{"compound": "oxygen vacancy with an added nitrogen atom near the interface of monoclinic HfO₂(001) deposited on amorphous SiO₂", "system": "5.9 Å from interface 1, on the monoclinic HfO₂ side", "method": "HISS", "remark": "one site in one model; a metastable level in HSE06; the same calculation in HSE06 missed its lab check", "E_t − E_V (+1/0, m-HfO₂) [eV]": 2.56, "E_t − E_V (0/-1, m-HfO₂) [eV]": 2.82}